compound & space group & system & theory & distance of the first peak above the first inflection [eV] \\
\hline
Pr$_2$NBr$_2$F & Ibam, no. 72 & element: N, hole: whole & DFT (r2SCAN) & 2.3 \\